r2SCAN ΔSCF on r2SCAN+rVV10 geometries run on (0001)-oriented wurtzite-phase ZnO, surface-hydroxylated to 5.6 bridging OH groups/nm², surface Zn atom (bonded to 4 O; 1.2 Å below the adsorbate-free surface's top heavy atom; one of 2 alike) beside intact adsorbed ClF3, at a coverage of 0.92/nm² (remark: its lab check passed, but had no case like this; the slab has an unscreened polarization field; partly dissociated, with a bond stretched by over 18%; at best metastable, as a reacted form is lower; a bond of the surface opens) finished: Zn 2p3/2 core-level shift from the substrate line (final-state part only) = 0.29 eV